Simulation summary

(10-10) face of AlN whose topmost Al atoms each carry one OH and whose topmost N atoms each carry one H, band of the symmetric N-C stretch of CH3 bonded to N (mixed with the rock of CH3 bonded to N; 3 modes per cell) at the reacting site after the step O-H* + Hf(NMe2)4 → O-Hf(NMe2)3* + HNMe2, 0.9 nm² supercell / r2SCAN+rVV10 (remark: noisy force constants; the product may have lower forms) / Cartesian harmonic force constant k coupling the two atoms along their bond: 20.3 eV/Å² / proportion of the band due to the named motion: 74 %